{"formula": "SrMn2NAs", "sg": "Cmcm, #63", "xc": "SOGGA", "remark": "doubtful: it includes the strain energy of another functional's geometry", "formation energy [eV per atom]": -0.66}
{"formula": "AuSn2Bi3", "sg": "Cc", "xc": "PET-MAD-S 1.6 (machine-learned potential)", "volume [Å³ per atom]": 37.8}
{"formula": "Fe6Al3VSi2", "sg": "Cmmm, #65", "case": "uniaxial ε_[001] = +1.6%, ε_⊥ = 0", "xc": "HISS", "calculated band gap [eV]": 0.00}
{"formula": "Fe3GaSb2", "sg": "P6/mmm, #191", "xc": "PBEsol", "transverse speed of sound in a polycrystal [km/s]": 2.549, "elastic Debye temperature [K]": 336.4}
{"formula": "MnGaGe", "sg": "P4/nmm, #129", "case": "under biaxial strain of -2.4% in the (100) plane", "xc": "HISS", "calculated band gap [eV]": 0.00}
{"formula": "Y2Ag2Ga", "sg": "Cmmm, #65", "xc": "HSEsol", "volume [Å³ per atom]": 21.8}
{"formula": "AuInSn", "sg": "P2/m, #10", "xc": "PBEsol", "lowest optical phonon at the zone centre (negative if imaginary) [cm⁻¹]": 34.70, "electron-phonon coupling constant λ": 0.854, "electrons' mean free path at 300 K [nm]": 5.767}
{"formula": "Nb2MoZn", "sg": "P4/mmm, #123", "case": "uniaxially strained by -0.75% along [110]", "xc": "r2SCAN", "lattice constant a [Å]": 3.272, "lattice constant c [Å]": 6.112, "density [g/cm³]": 8.808, "mean distance to the nearest neighbour [Å]": 2.759, "shortest distance from Mo to its first shell of neighbours [Å]": 2.753, "longest distance from Mo to its first shell of neighbours [Å]": 3.272}